HSE06 run on Ba3 Ge2 Mg1 (0 1 0) (space group No. 72), 7.7 Å slab finished: theoretical band gap = 0.24 eV